First-principles data

We ran HSE06 with spin–orbit coupling on mobile holes (h⁺) in HgCd2O3 in No. 44 and found that its thermoelectric power at 600 K and a carrier density of 1e+18 cm⁻³ is -168 μV K⁻¹, its thermoelectric power at 600 K and a carrier density of 1e+19 cm⁻³ is 291 μV K⁻¹, its thermoelectric power at 600 K and a carrier density of 1e+20 cm⁻³ is 343 μV K⁻¹ and its thermoelectric power at 600 K and a carrier density of 1e+21 cm⁻³ is 168 μV K⁻¹.